{"compound": "tetragonal MgLaAgGa2 intermetallic", "space_group": "I-4m2", "method": "PET-MAD-S 1.6 (machine-learned potential)", "VRH shear modulus G [GPa]": 27.80, "aggregate Young's modulus Y (VRH) [GPa]": 73.31, "second-order elastic constant C11 [GPa]": 92.59, "second-order elastic constant C12 [GPa]": 61.25, "second-order elastic constant C13 [GPa]": 52.03, "second-order elastic constant C33 [GPa]": 91.04}
{"compound": "rhombohedral MgTi3Fe4 intermetallic", "space_group": "R-3m", "method": "EAM (force field)", "VRH shear modulus G [GPa]": 49.19, "aggregate Young's modulus Y (VRH) [GPa]": 132.0, "second-order elastic constant C11 [GPa]": 229.9, "second-order elastic constant C12 [GPa]": 105.0, "second-order elastic constant C13 [GPa]": 81.59, "second-order elastic constant C33 [GPa]": 252.7}
{"compound": "tetragonal CaLiSeF", "space_group": "P4/nmm", "method": "WC", "VRH shear modulus G [GPa]": 32.88, "aggregate Young's modulus Y (VRH) [GPa]": 82.12, "second-order elastic constant C11 [GPa]": 114.3, "second-order elastic constant C12 [GPa]": 21.28, "second-order elastic constant C13 [GPa]": 33.88}
{"compound": "tetragonal RbAuC2 (rubidium gold carbide)", "space_group": "P4/mmm", "method": "DFT-LDA", "VRH shear modulus G [GPa]": 19.13, "aggregate Young's modulus Y (VRH) [GPa]": 49.89, "second-order elastic constant C11 [GPa]": 29.66, "second-order elastic constant C12 [GPa]": 20.10, "second-order elastic constant C13 [GPa]": 0.98}
{"compound": "trigonal ZrP2O6H2", "space_group": "P-3m1", "system": "on the lattice of ZrP2O6F2", "method": "r²SCAN+D3(BJ)", "VRH shear modulus G [GPa]": 20.64, "aggregate Young's modulus Y (VRH) [GPa]": 49.82, "second-order elastic constant C11 [GPa]": 158.0, "second-order elastic constant C12 [GPa]": 49.54, "second-order elastic constant C13 [GPa]": 5.67}
{"compound": "La5As4Sb", "space_group": "Immm", "method": "PET-OMat-S (machine-learned potential)", "VRH shear modulus G [GPa]": 33.87, "aggregate Young's modulus Y (VRH) [GPa]": 85.77, "ν (Hill average)": 0.266, "longitudinal wave velocity of the polycrystalline aggregate [km/s]": 4.203, "polycrystalline transverse sound velocity [km/s]": 2.372, "θD^el [K]": 250.6}
{"compound": "tetragonal Mn2NiGe (manganese nickel germanide)", "space_group": "P4/mmm", "method": "PET-OMat-S (machine-learned potential)", "VRH shear modulus G [GPa]": 65.36, "aggregate Young's modulus Y (VRH) [GPa]": 166.0, "second-order elastic constant C11 [GPa]": 153.8, "second-order elastic constant C12 [GPa]": 102.8, "second-order elastic constant C13 [GPa]": 88.50, "second-order elastic constant C33 [GPa]": 226.0}
{"compound": "tetragonal SrMoO4 (strontium molybdenum oxide)", "space_group": "I41/amd", "method": "r²SCAN", "VRH shear modulus G [GPa]": 23.22, "aggregate Young's modulus Y (VRH) [GPa]": 62.52, "second-order elastic constant C11 [GPa]": 130.9, "second-order elastic constant C12 [GPa]": 23.67, "second-order elastic constant C13 [GPa]": 38.34, "measured": "SrMoO4 (I41/a): shear modulus 33 GPa, Young's modulus 87 GPa"}
{"compound": "Gd3Co2Zn", "space_group": "P4/mmm", "method": "PET-OMat-S (machine-learned potential)", "VRH shear modulus G [GPa]": 29.70, "aggregate Young's modulus Y (VRH) [GPa]": 76.12, "second-order elastic constant C11 [GPa]": 104.6, "second-order elastic constant C12 [GPa]": 29.54, "second-order elastic constant C13 [GPa]": 40.18, "second-order elastic constant C33 [GPa]": 93.48}
{"compound": "rhombohedral AgCl3 (silver chloride)", "space_group": "R-3m", "method": "PET-OMat-S (machine-learned potential)", "VRH shear modulus G [GPa]": 4.00, "aggregate Young's modulus Y (VRH) [GPa]": 11.37, "second-order elastic constant C11 [GPa]": 23.33, "second-order elastic constant C12 [GPa]": 15.77, "second-order elastic constant C13 [GPa]": 26.81, "second-order elastic constant C33 [GPa]": 85.03}
{"compound": "Mn2W3Sn", "space_group": "Cmmm", "method": "PET-OMat-S (machine-learned potential)", "VRH shear modulus G [GPa]": 75.36, "aggregate Young's modulus Y (VRH) [GPa]": 197.0, "ν (Hill average)": 0.307, "longitudinal wave velocity of the polycrystalline aggregate [km/s]": 4.399, "polycrystalline transverse sound velocity [km/s]": 2.321, "θD^el [K]": 310.3}
{"compound": "monoclinic Co2Pt2Ni3 intermetallic", "space_group": "Cm", "method": "SevenNet-l3i5 (machine-learned potential)", "VRH shear modulus G [GPa]": 84.39, "aggregate Young's modulus Y (VRH) [GPa]": 225.6, "ν (Hill average)": 0.337, "longitudinal wave velocity of the polycrystalline aggregate [km/s]": 5.085, "polycrystalline transverse sound velocity [km/s]": 2.523, "θD^el [K]": 365.8}
{"compound": "tetragonal GdCoPb5 intermetallic", "space_group": "P4/mmm", "method": "PET-OMat-S (machine-learned potential)", "VRH shear modulus G [GPa]": 7.31, "aggregate Young's modulus Y (VRH) [GPa]": 20.87, "second-order elastic constant C11 [GPa]": 55.64, "second-order elastic constant C12 [GPa]": 49.60, "second-order elastic constant C13 [GPa]": 38.92, "second-order elastic constant C33 [GPa]": 68.42}
{"compound": "Nb3Cr2Mo4", "space_group": "P-3m1", "system": "on the lattice of Nb3W2Mo4", "method": "MACE-MPA-0 (machine-learned potential)", "VRH shear modulus G [GPa]": 62.44, "aggregate Young's modulus Y (VRH) [GPa]": 167.1, "second-order elastic constant C11 [GPa]": 252.8, "second-order elastic constant C12 [GPa]": 112.8, "second-order elastic constant C13 [GPa]": 150.2, "second-order elastic constant C33 [GPa]": 218.0}
{"compound": "Al9Ga3N2", "space_group": "P-3m1", "method": "SevenNet-l3i5 (machine-learned potential)", "VRH shear modulus G [GPa]": 18.22, "aggregate Young's modulus Y (VRH) [GPa]": 49.67, "second-order elastic constant C11 [GPa]": 91.45, "second-order elastic constant C12 [GPa]": 54.66, "second-order elastic constant C13 [GPa]": 45.02, "second-order elastic constant C33 [GPa]": 75.88}
{"compound": "triclinic BiSb3P4Te4", "space_group": "P1", "method": "rVV10", "VRH shear modulus G [GPa]": 9.05, "aggregate Young's modulus Y (VRH) [GPa]": 23.48, "ν (Hill average)": 0.298}